DFT results

formula & case & functional & remark & quadrupole coupling C_Q of ²H [MHz] & field-gradient asymmetry η \\
\hline
low-density non-crystalline InGaZnO₄ (mass density 4.75 g/cm³) & H atom (of a hydroxyl; nearest O at 0.972 and 2.45 Å; its O has Zn at 1.94 Å (which has 4 O), Zn at 2.13 Å (3 O), In at 2.17 Å (6 O)) at interstitial H (charge -1; as a hydroxyl; nearest metals Zn at 2.4 Å, In at 2.5 Å, Zn at 2.5 Å, Zn at 2.9 Å and Ga at 3.1 Å) & LAK on r2SCAN geometries & such values missed their lab check, which had only other elements; a learned potential made the glass; metals trap two of the electrons, and in HSE06 such forms are almost never as stable as charge +1 & 0.280 & 0.04 \\